K2PdS2 (space group #36) by r2SCAN+D3(BJ)-ATM (remark: doubtful: it includes the strain energy of another functional's geometry) → enthalpy of formation -1.12 eV atom⁻¹
WPd2 (space group #71) by hybrid DFT (HSE06) → enthalpy of formation -0.10 eV atom⁻¹
NaMgTlF4 (space group #107) by rSCAN (remark: doubtful: it includes the strain energy of another functional's geometry) → enthalpy of formation -2.98 eV atom⁻¹
SrZnC2O6 (space group R-3) by hybrid DFT (HSE06) → enthalpy of formation -1.94 eV atom⁻¹
Zn2TiSnO6 (space group #146) by DFT (r2SCAN) → enthalpy of formation -2.17 eV atom⁻¹
Rb4HICl2 (space group Cmmm) by MACE-MPA-0 (machine-learned potential) → enthalpy of formation -1.46 eV atom⁻¹
MnPd (space group #123) by MACE-MPA-0 (machine-learned potential) (remark: doubtful: it relaxed to a cell whose proportions differ from the given one's by over 8%) → enthalpy of formation -0.24 eV atom⁻¹
L12 Pt3In by SCAN → enthalpy of formation -0.46 eV atom⁻¹
La2MnCoSi6 (space group Amm2) by mBEEF → enthalpy of formation -0.43 eV atom⁻¹
AgZnGaSe3 (space group #8) by DFT (PBEsol) → enthalpy of formation -0.48 eV atom⁻¹
ordered AlP0.4As0.4Sb0.2 (space group #160) by DFT (LDA) → enthalpy of formation -0.41 eV atom⁻¹
HfZr3Ge2N2 (space group P3m1) by MACE-MPA-0 (machine-learned potential) → enthalpy of formation -1.18 eV atom⁻¹
LiHfPtAl (space group F-43m) by LAK → enthalpy of formation -0.96 eV atom⁻¹
Au2InGaSe4 (space group I-42m) by DFT (r2SCAN) → enthalpy of formation -0.36 eV atom⁻¹
VMoIrRh (space group #47) by PET-OMat-S (machine-learned potential) → enthalpy of formation -0.34 eV atom⁻¹
CaYNi2As2 (space group #164) by MS2 (remark: doubtful: it includes the strain energy of another functional's geometry) → enthalpy of formation -0.95 eV atom⁻¹
CaAlGaSe4 (space group #40) by hybrid DFT (HSE06) (remark: doubtful: it includes the strain energy of another functional's geometry) → enthalpy of formation -1.25 eV atom⁻¹
MgZnGe2P4 (space group I-4) by DFT (r2SCAN) → enthalpy of formation -0.33 eV atom⁻¹
Na2BeS2 (space group #72) by DFT (PBEsol) → enthalpy of formation -1.12 eV atom⁻¹
In2Ge2O7 (space group Fd-3m) by MACE-MPA-0 (machine-learned potential) → enthalpy of formation -1.77 eV atom⁻¹
HfSi3C4 (space group #115) by PET-MAD-S 1.6 (machine-learned potential) → enthalpy of formation -0.21 eV atom⁻¹
Y3RhZn2 (space group #123) by BEEF-vdW → enthalpy of formation -0.55 eV atom⁻¹
BeCdSeTe (space group #24) by PET-OMAD-S (machine-learned potential) → enthalpy of formation -0.49 eV atom⁻¹
Sr2Ni2In5Sn (space group C2) by r2SCAN+rVV10 → enthalpy of formation -0.42 eV atom⁻¹